{"formula": "[In(C5H7NO4)(H2O)3]⁺ cation in water", "case": "octahedral, singlet, ligand bound by 1 amine N and 2 carboxyl O; ligand, in any protonation state: L-glutamate", "xc": "B3LYP-D4/C-PCM with 12 explicit outer waters", "mean bond length from In to the ligand's carboxyl O [Å]": 2.181, "mean bond length from In to the ligand's amine N [Å]": 2.237, "mean bond length from In to water [Å]": 2.204, "number of hydrogen bonds donated to the outer waters": 8, "number of hydrogen bonds accepted from the outer waters": 5}
{"formula": "amorphous In-Zn oxide (In:Zn = 5:1)", "case": "O atom (neighbours In at 2.05 Å (which has 5 O), In at 2.20 Å (5 O), In at 2.23 Å (6 O); 2.36 Å from the defect) at an O vacancy (charge +1; the missing O was bonded to 3 In; nearest metals In at 1.9 Å, In at 2.0 Å, In at 2.1 Å, In at 3.5 Å and In at 3.8 Å)", "xc": "HSE06 on r²SCAN geometries", "remark": "not checked against measurements; a learned potential made the glass; it may ionize in a larger cell; this form is never the stable one in HSE06", "isotropic ¹⁷O hyperfine coupling [MHz]": -60.8, "principal ¹⁷O hyperfine value (smallest in size) [MHz]": -53.7, "principal ¹⁷O hyperfine value (middle in size) [MHz]": -53.9, "principal ¹⁷O hyperfine value (largest in size) [MHz]": -74.7}
{"formula": "SiF4 adsorbed on the fluorinated m-ZrO2(-111) surface with a surface F density of 18.0 nm⁻²", "case": "0.75 intact molecules per nm²", "xc": "RPBE-D3//r²SCAN+rVV10", "remark": "not checked against measurements; the surface is metastable, as it has a lower form", "adsorption energy (negative if bound) [eV]": -0.14}
{"formula": "amorphous In-Zn-O with In:Zn = 1:5", "case": "O atom (bonded to 4 Zn; 2.71 Å from the defect) at interstitial H (charge +1; as a hydroxyl; nearest metals Zn at 2.4 Å, Zn at 2.5 Å, Zn at 2.5 Å, Zn at 2.6 Å and Zn at 2.7 Å)", "xc": "DFT-r2SCAN", "remark": "not checked against measurements; a learned potential made the glass; includes a lasting rearrangement of the glass; without the cell's charged background, about 0.2 eV higher per unit of positive charge; with the core hole its sign may differ", "initial-state O 1s binding-energy shift (relative to its element's mean in the defect-free film) [eV]": 0.34, "initial-state O 1s binding-energy shift (relative to the same atom without the defect) [eV]": 0.11}
{"formula": "one H2O molecule on free-standing graphene with a divacancy", "xc": "HSE06-D3(BJ) on r²SCAN+rVV10 geometries", "remark": "r2SCAN+rVV10 missed its lab check on the few such cases measured; bonds of the sheet break open; one such state, which may not be the lowest", "energy relative to the free gas (dissociated and chemisorbed) [eV]": -4.95}
{"formula": "bare Au(111)", "case": "ordered monolayer of the alkyne C10H18 (R-C≡CH → RCC* + ½ H2, R = octyl)", "xc": "optB88-vdW on rev-vdW-DF2 geometries", "remark": "this kind of calculation missed its lab check; without the herringbone reconstruction", "packing density with the lowest energy per molecule (out of 3.92, 4.58 and 5.49) [molecules/nm²]": 4.58}
{"formula": "amorphous In-Zn-O with In:Zn = 1:3", "case": "Zn atom (bonded to 4 O; 3.46 Å from the defect) at an O vacancy holding one H (charge +1; as H on metal; the missing O was bonded to 2 In and 2 Zn; nearest metals Zn at 1.8 Å, In at 2.2 Å, In at 2.4 Å, Zn at 2.6 Å and Zn at 3.0 Å)", "xc": "HSE06 on r²SCAN geometries", "remark": "such values missed their lab check; a learned potential made the glass", "quadrupole coupling C_Q of ⁶⁷Zn [MHz]": 18.9}
{"formula": "polar Pca2₁ phase of ZrO2 with 3.12 cat.% Mg and compensating vacancies on 1.56% of O sites", "case": "film orientation (111), biaxial strain -3%, alloy model: one Zr31MgO63 SQS, domain state: single, tensor axes: 1 = long axis, 3 = P direction from the fluorite reference", "xc": "r²SCAN+rVV10", "remark": "not checked against measurements", "piezoelectric constant d33,f of a clamped film (along its normal) [pm/V]": -5.15}
{"formula": "amorphous In-Ga oxide (In:Ga = 1:1)", "case": "O atom (neighbours Ga at 1.88 Å (which has 5 O), In at 2.15 Å (5 O), In at 2.16 Å (5 O), In at 2.33 Å (7 O)), defect-free, quenched sample 1", "xc": "DFT-r2SCAN", "remark": "not checked against measurements; a learned potential made the glass", "initial-state O 1s binding-energy shift (relative to its element's mean in the defect-free film) [eV]": -0.07}
{"formula": "bcc Sr", "xc": "PBEsol + Boltzmann transport with electron-phonon scattering", "remark": "the same calculation in r2SCAN missed its lab check on Hall coefficients for a constant mean free path", "ordinary weak-field Hall coefficient at 295 K (negative if electron-like) [×10⁻¹⁰ m³/C]": 25.8, "phonon-limited Hall mobility at 295 K [cm²/(V s)]": 130}
{"formula": "InGaZnO4 (amorphous, quench rate = 270 K/ps)", "case": "In atom (with a share of the trapped electrons; neighbours O at 2.13 and 2.27 Å; H at 2.34 Å; nearest metal Zn at 2.58 Å; 2.34 Å from the defect) at an O vacancy holding one H (charge -1; as H on metal; the missing O was bonded to 2 In and 2 Zn; nearest metals Zn at 1.7 Å, Zn at 1.9 Å, In at 2.7 Å, In at 2.7 Å and Ga at 3.2 Å)", "xc": "HSE06 ΔSCF on r²SCAN geometries", "remark": "not checked against measurements; a learned potential made the glass; metals trap two of the electrons, and in HSE06 such forms are almost never as stable as charge +1; includes a lasting rearrangement of the glass; without the cell's charged background, about 0.2 eV higher per unit of positive charge", "core-level In 3d binding-energy shift (relative to its element's mean in the defect-free film) [eV]": 0.33}
{"formula": "NiSi2", "sg": "Fm-3m", "case": "free-standing 0.62 nm thick (111) film, 6 atomic layers, both faces Si-terminated and cut 0.78 Å above the next Ni layer, with 8 H atoms/nm² adsorbed in an ordered layer on the top face, 300 K, current along [10-1], by projection on atomic spheres", "xc": "DFT-r2SCAN", "remark": "magnetic here, unlike the bulk, perhaps spuriously", "share of the ballistic conductance (layer 6 from the top, Si) [%]": 13.1}